First-principles data

Within r2SCAN+U fit to orders, mean field, double perovskite MnNiLa2O6 (P2_1/c) is found to have a mean-field Curie temperature by the fit to orders of 383 K.

Within r2SCAN+U fit to orders, Ti3Fe3Mn2O12 (P1) (transition: Curie) is found to have a mean-field Curie temperature by the fit to orders of 401 K and a Curie-Weiss temperature by the fit to orders of -416 K.

CrCoF6 (P-1) (transition: Curie) was studied in r2SCAN+U fit to orders, mean field, where its mean-field Curie temperature by the fit to orders equals 281 K.

Within r2SCAN+U fit to orders, mean field, RhNiF6 (R-3) is found to have a mean-field Curie temperature by the fit to orders of 72 K.

Ba2CrRuO6 (P63mc) (transition: Curie) was studied in r2SCAN+U fit to orders, mean field, where its mean-field Curie temperature by the fit to orders equals 986 K.

VClF2 (Cc) (transition: Curie) was studied in r2SCAN+U fit to orders, mean field, where its mean-field Curie temperature by the fit to orders equals 83 K.

V2RuO6 (P4_2/mnm) (transition: Curie) was studied in r2SCAN+U fit to orders, mean field, where its mean-field Curie temperature by the fit to orders equals 155 K.

Within r2SCAN+U fit to orders, mean field, CrFeTlF6 (I-4m2) (transition: Curie) is found to have a mean-field Curie temperature by the fit to orders of 96 K.